At the GGA-PBEsol level, the point defect Se_P in Ga6N3P2As (#21) (on 1 of 4 sublattice sites) shows an energy of substitution of 0.5 eV.
At the BEEF-vdW level, the point defect In_Al (6-fold site) in Pt2Al3 (#164) (on 1 of 27 sublattice sites) shows an energy of substitution of 1.4 eV.
According to r²SCAN, the point defect Te_S in monazite-type calcium sulfate (#14) (on 1 of 4 sublattice sites) has an energy of substitution of 3.8 eV.
According to SOGGA, Sn substituting for Ga (site 1 of 3) in Ga3Al3AsSb5 (Pm) (1 in 6) (remark: doubtful) has an energy of substitution of 0.7 eV.
At the DFT-LDA level, the point defect Lu_Ti in TiCoSi (#157) (on 1 of 9 sublattice sites) (remark: doubtful: it includes the strain energy of another functional's geometry) shows an energy of substitution of 0.8 eV.
At the r²SCAN level, the point defect Sb_P in YRu4P12 (#204) (on 1 of 24 sublattice sites) shows an energy of substitution of 1.4 eV.
At the r²SCAN level, the point defect Cl_S (next to 1 Ag, 1 Sc and 2 Sn) in ScAgSnS4 (#74) (on 1 of 16 sublattice sites) shows an energy of substitution of -0.5 eV.
According to r²SCAN, the point defect O_B (site 1 of 3) in YB4 (yttrium tetraboride) (#127) (on 1 of 32 sublattice sites) has an energy of substitution of 1.0 eV.